rVV10 run on trigonal NbWSe₃Te [P3m1], neutral selenium vacancy (site 2 of 6), 48-atom cell, from the pure elements finished: E_form = 3.5 eV
r²SCAN run on orthorhombic Ga₈AsSb₇ [Amm2], neutral arsenic interstitial, 32-atom cell, from the pure elements finished: E_form = 2.6 eV
HSE06 run on monoclinic Ta₃W₃B₄ [C2], neutral boron vacancy (site 2 of 3), 30-atom cell, from the pure elements (remark: doubtful: it includes the strain energy of another functional's geometry) finished: E_form = 2.3 eV
PBEsol run on rhombohedral Zn₃Al₂O₆ [R3m], neutral zinc vacancy (site 1 of 3), 44-atom cell, from the pure elements finished: E_form = 5.6 eV
MACE-MPA-0 (machine-learned potential) run on trigonal Ta₃Nb₃W₂C₄ [P3m1], neutral tantalum vacancy (site 2 of 3), 48-atom cell, from the pure elements finished: E_form = 3.8 eV
LDA run on trigonal SnGeSiO₆ [P312], neutral oxygen interstitial, 27-atom cell, from the pure elements (remark: doubtful: it includes the strain energy of another functional's geometry) finished: E_form = 3.1 eV
SevenNet-0 (machine-learned potential) run on Pd6NiAg [P4/mmm], neutral Ag-on-Pd antisite (next to 4 Ag and 8 Pd), 32-atom cell, from the pure elements finished: E_form = -0.1 eV
r²SCAN run on trigonal HfNbInC [P3̄m1], neutral carbon vacancy (next to 6 Nb), 32-atom cell, from the pure elements finished: E_form = 3.2 eV
r²SCAN run on SbTeCl, neutral antimony vacancy in a sheet, 36-atom cell, from the pure elements finished: E_form = 1.8 eV
PBEsol run on Ga4N3P [Pmn21], neutral N vacancy (site 2 of 2), 32-atom cell, from the pure elements finished: E_form = 2.5 eV
r²SCAN run on tetragonal Fe₄TiSi₃ [P4/mmm], neutral silicon vacancy (site 3 of 3), 32-atom cell, from the pure elements finished: E_form = 3.0 eV
PET-OMat-S (machine-learned potential) run on cubic Pd₇Ag [Fm3̄m], neutral helium in an interstitial position, 32-atom cell, Pd-rich finished: E_form = 2.0 eV
HSE06 run on orthorhombic W₃RhB₃ [Cmcm], neutral tungsten vacancy (4-fold site), 42-atom cell, from the pure elements (remark: doubtful: it includes the strain energy of another functional's geometry) finished: E_form = 2.5 eV
r²SCAN run on monoclinic Ba₂GaTe₄ [P2₁/m], neutral hydrogen in an interstitial position, 28-atom cell, from the pure elements (remark: doubtful) finished: E_form = 1.1 eV
SevenNet-l3i5 (machine-learned potential) run on rhombohedral Ti₄C₃Bi [R3̄m], neutral bismuth vacancy, 32-atom cell, from the pure elements finished: E_form = 0.4 eV
r²SCAN run on MgZr2Pt2 [P4/mbm], neutral Pt vacancy, 30-atom cell, from the pure elements finished: E_form = 3.0 eV
PET-MAD-S 1.6 (machine-learned potential) run on hexagonal Ti₄AuSbN₂ [P6̄m2], neutral nitrogen vacancy, 32-atom cell, from the pure elements finished: E_form = 4.4 eV
r²SCAN run on orthorhombic KNaTa₂O₆ [Amm2], neutral oxygen vacancy (2-fold site), 40-atom cell, from the pure elements finished: E_form = 6.3 eV
AM05 run on orthorhombic Sr₃Mg₉Zn₂ [Immm], neutral magnesium antisite on the zinc site, 42-atom cell, from the pure elements (remark: doubtful: it includes the strain energy of another functional's geometry) finished: E_form = 0.2 eV
PBEsol run on quadruple perovskite Fe₄Cu₃CdO₁₂, neutral oxygen vacancy, 40-atom cell, from the pure elements (remark: doubtful) finished: E_form = 2.4 eV
LDA run on Ba8Bi5Se [I-4], neutral Bi vacancy (site 2 of 2), 28-atom cell, from the pure elements (remark: doubtful: it includes the strain energy of another functional's geometry) finished: E_form = 1.5 eV
PBEsol run on monoclinic YSc₃Al₂N₆ [P2/m], neutral yttrium antisite on the scandium site (site 2 of 2), 24-atom cell, from the pure elements (remark: doubtful: a reported test of magnetic order or of stability may not show what is said of it) finished: E_form = 0.7 eV
r²SCAN run on CuHg2GaSe4 [I-42m], neutral Se vacancy, 32-atom cell, from the pure elements finished: E_form = 2.0 eV
r2SCAN+SOC run on Sc10Ga3Bi3 [P-62m], neutral Bi interstitial, 32-atom cell, from the pure elements (remark: doubtful: it includes the strain energy of another functional's geometry) finished: E_form = -0.3 eV
r2SCAN+SOC run on tetragonal IrPd₃In₄ [P4/mmm], neutral indium vacancy (next to 6 In and 8 Pd), 32-atom cell, from the pure elements (remark: doubtful: it includes the strain energy of another functional's geometry) finished: E_form = 1.4 eV
r²SCAN run on HfZrMoZn [F-43m], neutral Hf vacancy, 32-atom cell, from the pure elements finished: E_form = 3.5 eV
LAK run on cubic MgGa₁₂ [Im3̄], neutral hydrogen in an interstitial position, 26-atom cell, Mg-rich (remark: doubtful: it includes the strain energy of another functional's geometry) finished: E_form = 1.2 eV
rMS-RPBEl run on Mg2LaZn4 [I4/mmm], neutral La interstitial, 28-atom cell, from the pure elements (remark: doubtful: it includes the strain energy of another functional's geometry) finished: E_form = 5.2 eV
AM05 run on NaBa3SbO6 [R-3c], neutral Sb vacancy, 44-atom cell, from the pure elements (remark: doubtful: it includes the strain energy of another functional's geometry) finished: E_form = 12.4 eV
r²SCAN run on GaAl5N4P2 [P3m1], neutral Al vacancy (site 1 of 5), 36-atom cell, from the pure elements finished: E_form = 4.7 eV
LDA run on La7Bi2SbN2 [I4/mmm], neutral La vacancy (site 1 of 3), 24-atom cell, from the pure elements (remark: doubtful: it includes the strain energy of another functional's geometry) finished: E_form = 1.0 eV
r²SCAN run on TaCrGaC [P-6m2], neutral H interstitial, 32-atom cell, from the pure elements finished: E_form = 0.5 eV